Simulation summary

## RbMgAuSe2 in P2/c
r2SCAN results
low-frequency dielectric constant: 10.5